Computed values

RP-phase Sr2TiO4, (001) film at +3% biaxial strain, space group Aea2, the ideal Ruddlesden-Popper cell's axes a ≤ b by LDA (remark: not checked against measurements; functionals give different space groups) → average Ti polar off-centering along a 0.078 Å, mean polar off-centring of titanium along the b axis 0.078 Å, mean polar displacement Δ_Ti along c 0.000 Å